DFT results

Er3O4Br (Cmcm)
functional: PBE
volume per atom: 15.6 Å³/atom

SiH₃Br (Cmc2₁)
functional: r2SCAN+D4
theoretical density: 2.10 g/cm^3
formation energy with respect to competing phases: -8 meV per atom

CoNbB (I4/mmm)
functional: r2SCAN
theoretical density: 8.11 g/cm^3
formation energy with respect to competing phases: 113 meV per atom
cohesion energy: 6.24 eV per atom
N(EF): 0.50 per eV per atom

cubic SrCsCl₃ (Pm3̄m)
functional: G0W0 from r2SCAN
calculated difference between the direct and fundamental G0W0 band gaps without excitonic effects: 0.19 eV